Calculated properties

DFT-HSE06 run on Hg2 O4 S1 (space group P2/c, #13) finished: calculated energy band gap = 3.12 eV
DFT-r2SCAN run on Ca3 Ga3 Ge2 Pt1 (space group P-62m, #189) finished: calculated band gap with SOC = 0.00 eV
DFT-r2SCAN run on Ti4InBi (space group Cmmm) finished: absolute local spin moment on Ti including SOC = 0.66 μB
DFT-r2SCAN run on Ge1 La1 Mg1 (space group P4/nmm, #129) finished: magnitude of the Mg quadrupole coupling constant = 2.02 MHz, frequency of the uppermost Mg NQR line = 0.606 MHz, V_zz at the Ge nucleus = 5.20 ×10²¹ V/m², EFG asymmetry parameter η at the Ge site = 0.00, magnitude of the Ge quadrupole coupling constant = 24.7 MHz, frequency of the uppermost Ge NQR line = 4.11 MHz
r2SCAN with spin–orbit coupling run on TlTaO4 (space group P2/c) finished: hole-band spin splitting = 0.00 meV, valence-band spin-splitting constant = 0.00 eV Å, CB spin splitting = 0.00 meV, spin-splitting coefficient α for conduction electrons = 0.00 eV Å
r2SCAN+rVV10 run on Cr1 P1 Se3 (space group Pnma, #62) finished: m_e* = 0.41 mₑ
r2SCAN with spin–orbit coupling run on Li2PdO2 (space group Immm) finished: hole-band spin splitting = 0.00 meV, valence-band spin-splitting constant = 0.00 eV Å, CB spin splitting = 0.00 meV, spin-splitting coefficient α for conduction electrons = 0.00 eV Å
DFT-r2SCAN run on Sc2Ir2Zn (space group C2/c), 193Ir Mössbauer spectrum finished: Ir IS vs. Ir metal = 1.81 mm/s
DFT-r2SCAN run on NiAsP (space group P21/c) finished: cell volume per atom = 15.0 Å³ per atom
DFT-r2SCAN run on Sc2InB2 (space group Cmmm) finished: real part of the dielectric function at 633 nm = 2.1, imaginary permittivity ε″ at 633 nm = 14
DFT-r2SCAN run on TbBe3P3 (space group R-3) finished: m_e* = 0.43 mₑ
r2SCAN+rVV10 shifted to the HSE06 gap run on C10H7Br5O2 (space group Cc, #9) finished: energy at which direct absorption first reaches 1 per micrometre = 4.40 eV, calculated absorption onset energy minus bandgap = 0.22 eV, energy at which direct absorption first reaches 10 per micrometre = 4.73 eV, absorption coefficient at 589 nm from direct transitions = 0.00 per μm, η_max of an ideal 0.5 μm thick solar cell (direct transitions only) = 0.0 %
DFT-r2SCAN run on Au4 Cu1 Y5 (space group P4/mmm, #123) finished: R(450 nm) = 31 %, R(550 nm) = 35 %, R(633 nm) = 50 %, R(650 nm) = 56 %
DFT-r2SCAN run on Co4 Ge4 La1 (space group I4/m, #87) finished: shortest Co–Ge distance = 2.33 angstrom, shortest La–Co distance = 3.17 angstrom
r2SCAN+rVV10 run on Al(HPO4)(H2PO4)·4H2O (space group P21, #4) finished: average QTAIM charge of Al = 2.63 e, average QTAIM charge of H = 0.65 e, average QTAIM charge of P = 3.89 e, average QTAIM charge of O = -1.47 e
r2SCAN+rVV10 run on K2PbPuSe4 (space group P2/m) finished: Pu 5f electron count per atom (filled states) = 5.1, occupied Pu 5f band center relative to the valence band maximum = -1.48 eV, Se 4p electron count per atom (filled states) = 4.7, occupied Se 4p band center relative to the valence band maximum = -1.88 eV
r2SCAN+rVV10 run on SnICl (space group Pnma) finished: V_zz at the Sn nucleus = -7.29 ×10²¹ V/m², EFG asymmetry parameter η at the Sn site = 0.64, V_zz at the I nucleus = -31.2 ×10²¹ V/m², EFG asymmetry parameter η at the I site = 0.17, magnitude of the I quadrupole coupling constant = 518 MHz, frequency of the uppermost I NQR line = 155 MHz
DFT-r2SCAN run on Fe2Ir (space group Cmcm) finished: magnetic moment per atom = 2.34 μ_B/atom
DFT-r2SCAN run on Mg2 Pd3 Ti1 (space group Cmmm, #65) finished: E_form = -0.66 eV atom⁻¹
DFT-r2SCAN run on Mg5 Pb1 Pd1 (space group P4/mmm, #123) finished: real part of the dielectric function at 633 nm = -13, imaginary permittivity ε″ at 633 nm = 38
DFT-r2SCAN run on Gd2 Ni1 Pt2 Sn3 Y1 (space group Amm2, #38) finished: V_zz at the Ni nucleus = 2.72 ×10²¹ V/m², EFG asymmetry parameter η at the Ni site = 0.01, magnitude of the Ni quadrupole coupling constant = 10.7 MHz, frequency of the uppermost Ni NQR line = 5.33 MHz
DFT-r2SCAN run on Mg2 Pd1 Zr1 (space group Cmcm, #63) finished: ε_2^inter(3 eV) = 8.9, ε_2^inter(5 eV) = 7.2
DFT-r2SCAN run on MnAu8Zn2 (space group C2/m) finished: Mn 3d electron count per atom (filled states) = 5.4, occupied Mn 3d band centre relative to E_F = -3.60 eV, Au 5d electron count per atom (filled states) = 9.8, occupied Au 5d band centre relative to E_F = -4.74 eV, Zn 3d electron count per atom (filled states) = 10, occupied Zn 3d band centre relative to E_F = -7.78 eV
DFT-r2SCAN run on In1 Pt1 Sn1 (space group F-43m, #216) finished: D(E_F) with spin-orbit interaction = 0.29 per eV per atom
DFT-r2SCAN run on Ag2 Sr2 Zn1 (space group C2/m, #12) finished: shortest Ag–Zn distance = 2.67 angstrom, shortest Sr–Ag distance = 3.26 angstrom
r2SCAN+rVV10 run on Ag1 Cl4 Cs1 Cu2 (space group I222, #23) finished: cell volume per atom = 27.4 Å³ per atom
r2SCAN+U run on Ce4 Cl4 O3 (space group Pmm2, #25) finished: energy separation between the spin-up and spin-down valence band maxima = 0.05 eV, opposite-spin conduction band edge above the CBM = 0.28 eV
r2SCAN+rVV10 run on Ba6 Cl3 N2 Rh1 (space group C2/m, #12) finished: cell volume per atom = 28.8 Å³ per atom
DFT-r2SCAN run on YMn2Al2C (space group P4/mmm) finished: ε_2^inter(0.5 eV) = 66, ε_2^inter(0.75 eV) = 28, ε_2^inter(1 eV) = 34, ε_2^inter(1.25 eV) = 25, ε_2^inter(1.5 eV) = 21, ε_2^inter(2 eV) = 18
r2SCAN+U shifted to the HSE06 gap run on F5 Mo1 Sr1 (space group C2/c, #15) finished: energy at which direct absorption first reaches 1 per micrometre = 4.51 eV, calculated absorption onset energy minus bandgap = 0.43 eV, energy at which direct absorption first reaches 10 per micrometre = 7.31 eV, absorption coefficient at 589 nm from direct transitions = 0.00 per μm, η_max of an ideal 0.5 μm thick solar cell (direct transitions only) = 0.0 %
r2SCAN+rVV10 run on Cs2 Hg1 I4 (space group P21/m, #11) finished: average QTAIM charge of Cs = 0.83 e, average QTAIM charge of Hg = 0.40 e, average QTAIM charge of I = -0.52 e
DFT-r2SCAN run on Al2 Mg1 Zn6 (space group Immm, #71) finished: Zn 3d electron count per atom (filled states) = 10, occupied Zn 3d band centre relative to E_F = -8.04 eV, Al 3p electron count per atom (filled states) = 3.1, occupied Al 3p band centre relative to E_F = -4.39 eV